| Crystal | Space group | System | Functional | Remark | Surface energy [J/m2] |
|---|---|---|---|---|---|
| Mo₃AlSi₂ON₈H₃(001) surface | #8 | - | r2SCAN+rVV10 | - | 0.37 |
| Ga₂AgTi₇(115) surface | #123 | - | PBEsol | - | 2.03 |
| BiAl₄Sb₃(102) surface | #121 | - | r2SCAN+rVV10 | - | 0.71 |
| Fe3C-type Pt₃Si(011) surface | - | - | r²SCAN | - | 1.51 |
| AlBaC(01-12) surface | #166 | - | r2SCAN+rVV10 | - | 0.67 |
| Ti₃Hf₃C₂N₃(221) surface | #1 | - | r²SCAN | - | 1.87 |
| NbKO₂(0001) surface | #160 | - | r²SCAN | may be polar | 0.50 |
| CuK₂AsS₄(101) surface | #82 | - | r²SCAN | - | 0.25 |
| Cu₂RuLa₂(010) surface | #63 | - | r²SCAN | - | 0.69 |
| DyRbTe₂(0001) surface | #166 | - | r²SCAN | - | 0.41 |
| CoLiC₄O₄(221) surface | #215 | no spin | r²SCAN | - | 0.20 |
| TaInBi₂O₇(110) surface | #74 | - | r²SCAN | perhaps lowered by a distortion | 0.92 |
| SnAu₂BaSe₄(101) surface | #89 | - | r²SCAN | - | 0.47 |
| Ni₂CoTa(001) surface | #139 | - | r²SCAN | - | 2.84 |
| Ni₂TaLaSi₂(0001) surface | #187 | no spin | r²SCAN | - | 1.53 |
| Sn₁₁RhInMg₅O₃₀(001) surface | #8 | - | r²SCAN | may be polar | 1.23 |
| OsFeTiSi(311) surface | #216 | no spin | r²SCAN | may be polar | 3.30 |
| MgBaO₂(10-10) surface | #152 | another cut | r²SCAN | - | 1.12 |
| CdK₂Te₂(130) surface | #72 | - | r2SCAN+rVV10 | - | 0.29 |
| Na₆B₂O₇(010) surface | #2 | - | r²SCAN | - | 0.53 |
| Pa₂GeO₆(100) surface | #9 | - | r2SCAN+rVV10 | may be polar | 1.15 |
| SnCuBaRbSe₄(130) surface | #82 | - | r²SCAN | may be polar | 0.31 |
| ZnCuTi₂Ge₂(001) surface | #31 | - | r²SCAN | - | 1.57 |
| Hf₃Te₄(12-30) surface | #176 | - | r2SCAN+rVV10 | perhaps lowered by a distortion | 0.85 |